Computed values

a-HfO₂ slab with 6.7 surface OH per nm², reaction O-H* + LaCp3 → O-La(C5H5)2* + CpH (LaCp3 = tris(cyclopentadienyl)lanthanum) at a full inhibitor layer of aniline (bound by aniline + OH* → C6H6N* + H2O; 4.2 per nm²), 1.19 nm² cell
functional: r²SCAN+rVV10
remark: a surface atom is drawn up, over an unknown barrier; an unconfirmed saddle; one patch of a glass that a learned potential made
Bader charge of the reacting O atom at the transition state: -1.24 e
Bader charge of the reacting H atom at the transition state: 0.37 e
Bader charge of the reacting La atom at the transition state: 1.93 e
Bader charge of the reacting C atom at the transition state: -0.23 e

bare TiN(100) surface, reaction [C5H7O2]* + Mo(cht)(CO)3 → [C5H7O2]Mo(cht)(CO)2* + CO (Mo(cht)(CO)3 = tricarbonyl(cycloheptatriene)molybdenum) at a full inhibitor layer of acetylacetone (enol) (bound by Hacac → C5H7O2* + ½ H2; 3.4 per nm²), less one molecule per cell,, 1.78 nm² cell, gas at 10 Pa
functional: transition-state theory on optB88-vdW//r²SCAN+rVV10
remark: not checked against measurements; a spectator ligand has slipped on or left its metal; with estimated vibrations
log10 of the net rate per site in s⁻¹, ignoring competing reactions (150 °C): -15.2
log10 of the net rate per site in s⁻¹, ignoring competing reactions (250 °C): -12.9
log10 of the net rate per site in s⁻¹, ignoring competing reactions (350 °C): -11.3

α-cristobalite SiO2(101) with 4.9 single silanols per nm², reaction O-H* + Hf(NEtMe)4 → O-Hf(NEtMe)3* + HNEtMe (Hf(NEtMe)4 = tetrakis(ethylmethylamido)hafnium), 1.63 nm² cell, gas at 10 Pa
functional: transition-state theory on optB88-vdW//r²SCAN+rVV10
remark: r2SCAN+rVV10 missed its lab check on sticking probabilities; an upper limit; no saddle was found
log10 of the net rate per site in s⁻¹, ignoring competing reactions (150 °C): 4.1
log10 of the net rate per site in s⁻¹, ignoring competing reactions (250 °C): 4.1
log10 of the net rate per site in s⁻¹, ignoring competing reactions (350 °C): 4.0
log10 of the net rate per site in s⁻¹, ignoring competing reactions (450 °C): 4.0